SevenNet-0+D3(BJ) (machine-learned potential) run on YAl3N4 (Pm-3m) finished: volume per atom = 10.6 Å³ per atom